Computed values

LuO3Y (space group C2/m) was studied in PBEsol, where its ΔE_f equals -3.6 eV per atom.